Compound  Case  Theory  Remark  Result
bare amorphous HfO2  reaction Ru(tmm)(CO)3 → Ru(tmm)(CO)2* + CO (Ru(tmm)(CO)3 = tricarbonyl(trimethylenemethane)ruthenium) at a full inhibitor layer of aniline (bound by aniline → C6H6N* + H*; 1.7 per nm²), 1.19 nm² cell  HSE06-D3(BJ)//r²SCAN+rVV10  not checked against measurements; one patch of a glass that a learned potential made  reaction energy (from the separated reactants to the adsorbed products) 0.45 eV; reaction energy (from the separated reactants to the separated products) 0.50 eV
clean TiN(100)  reaction Ru(chd)(CO)3 → Ru(chd)(CO)2* + CO* (Ru(chd)(CO)3 = tricarbonyl(1,3-cyclohexadiene)ruthenium) at a full inhibitor layer of ethanol (bound by EtOH → C2H5O* + ½ H2; 6.7 per nm²), less one molecule per cell,, 1.78 nm² surface unit cell  optB88-vdW//r²SCAN+rVV10  not checked against measurements  reaction energy (from the separated reactants to the adsorbed products) 0.61 eV